Computed values

| formula | space group | case | theory | remark | common logarithm of the diffusion constant in m² s⁻¹ at 100 °C | common logarithm of the diffusion constant in m² s⁻¹ at 400 °C | common logarithm of the diffusion constant in m² s⁻¹ at 800 °C | apparent activation energy of the diffusion coefficient at 400 °C [eV] | log10 of the diffusion pre-exponential factor D<sub>0</sub> (m²/s) at 400 °C |
|---|---|---|---|---|---|---|---|---|---|
| hexagonal Hf | P6<sub>3</sub>/mmc, #194 | C hopping between interstitial positions, along the fastest diffusion direction, nearly isotropic | r2SCAN+rVV10 + harmonic transition-state theory on rescaled r2SCAN geometries and vibrations | the same calculation in r2SCAN missed its lab check on diffusivities | -44.9 | -27.3 | -19.2 | 2.92 | -5.5 |
| cubic C1 Nb1 | Fm-3m, #225 | F hopping between interstitial positions, host C pushed off its site and replaced by F in the relaxed initial state | PBEsol + harmonic transition-state theory on rescaled r2SCAN geometries and vibrations | not checked against measurements; one saddle of the network is mostly a move of host atoms, with an assumed prefactor; most of the impurity would be trapped at vacancies, so a measured diffusivity would be lower | -38.2 | -24.9 | -18.7 | 2.21 | -8.3 |
| trigonal Al3 Ni2 | P-3m1, #164 | Cl hopping between interstitial positions, transport along [001], the axis of lowest mobility | r2SCAN + harmonic transition-state theory | not checked against measurements; the lowest interstitial has a host atom off its site, which may take a high barrier to reach; in the undisturbed crystal it would dissolve less, bind to vacancies much more strongly and perhaps move faster; the barrier for three-dimensional diffusion is at rougher settings; one hop wasn't confirmed by a DFT saddle, so a barrier may be higher; reaching this path from the most stable site may cost more | -51.0 | -30.9 | -21.6 | 3.33 | -6.0 |
| cubic Al1 Rh1 | Pm-3m, #221 | Br hopping between interstitial positions | r2SCAN+rVV10 + harmonic transition-state theory on rescaled r2SCAN geometries and vibrations | not checked against measurements; the small cell strains the interstitial, raising its energy; the small cell strains the saddle, raising its energy; most of the impurity would be trapped at vacancies, so a measured diffusivity would be lower | -16.7 | -12.5 | -10.5 | 0.71 | -7.2 |
| hexagonal C2 Si1 Ti3 | P6<sub>3</sub>/mmc, #194 | H hopping between interstitial positions, without tunneling correction, fastest direction, parallel to the (001) plane | RPBE + harmonic transition-state theory on rescaled r2SCAN geometries and vibrations | not checked against measurements | -10.9 | -8.9 | -8.0 | 0.33 | -6.4 |
| WSi2 | I4/mmm | H migration by the interstitial mechanism, no tunneling, in the fastest direction, within the (001) plane | PBEsol + harmonic transition-state theory on rescaled r2SCAN geometries and vibrations | not checked against measurements | -11.5 | -9.1 | -7.9 | 0.41 | -6.0 |
| orthorhombic Mo1 N1 | Pnma, #62 | Cl hopping between interstitial positions, ground state Cl_N with the N atom pushed out, slow axis [001] | PBEsol + harmonic transition-state theory on rescaled r2SCAN geometries and vibrations | not checked against measurements; the small cell strains the interstitial, raising its energy; the small cell strains the saddle, raising its energy; an unconverged hop may be higher; a lower path may have been missed; most of the impurity would be trapped at vacancies, so a measured diffusivity would be lower | -78.0 | -46.0 | -31.3 | 5.30 | -6.4 |
| TiAl | P4/mmm | Br migration by the interstitial mechanism, in the slowest direction, within the (001) plane | r2SCAN+rVV10 + harmonic transition-state theory on rescaled r2SCAN geometries and vibrations | not checked against measurements; run without spin, though r2SCAN would give the crystal moments; most of the impurity would be trapped at vacancies, so a measured diffusivity would be lower | -29.4 | -19.0 | -14.1 | 1.74 | -5.9 |
| Ru2Al3 | I4/mmm | C migration by the interstitial mechanism, in the fastest direction, along [001] | r2SCAN+rVV10 + harmonic transition-state theory on rescaled r2SCAN geometries and vibrations | not checked against measurements | -32.2 | -20.3 | -14.8 | 1.98 | -5.5 |
| cubic C1 Ta1 | Fm-3m, #225 | Br hopping between interstitial positions, host C pushed off its site and replaced by Br in the relaxed initial state | r2SCAN + harmonic transition-state theory | not checked against measurements; the small cell strains the interstitial, raising its energy; the small cell strains the saddle, raising its energy; a lower path may have been missed; most of the impurity would be trapped at vacancies, so a measured diffusivity would be lower | -69.7 | -42.0 | -29.1 | 4.61 | -7.5 |
| trigonal C1 Ta2 | P-3m1, #164 | B hopping between interstitial positions, along the fastest diffusion direction, in the (001) plane | r2SCAN+rVV10 + harmonic transition-state theory on rescaled r2SCAN geometries and vibrations | not checked against measurements; one saddle of the network is mostly a move of host atoms, with an assumed prefactor; a lower path may have been missed | -56.6 | -34.0 | -23.5 | 3.76 | -5.9 |
| Ta2AlC | P63/mmc | Cl migration by the interstitial mechanism, in the slowest direction, along [001] | RPBE + harmonic transition-state theory on rescaled r2SCAN geometries and vibrations | not checked against measurements | -85.1 | -49.7 | -33.3 | 5.88 | -5.7 |